Calculated properties

We ran r2SCAN on NbV$_3$Au$_2$ (P$\bar{1}$) and found that its average distance from Nb to its 10 nearest neighbors is 2.769 Å.